First-principles data

Crystal; Space group; Functional; Volume [Å^3/atom]
Cr2IrN; R3m; r²SCAN; 11.1